Formula	Case	Method	Number of gauche defects in the chains [per cell]	Average number of molecule–surface bonds [per molecule]	Mean Si_ads–O_surf bond length [Å]
α-quartz SiO2(0001) with 9.7 geminal silanols per nm²	ordered monolayer of the aminosilane C8H21NSi (O-H* + R-SiMe2(NMe2) → O-SiMe2R* + HNMe2, R = butyl), 1.95 molecules per nm², 2 per cell	rev-vdW-DF2	0	1	1.71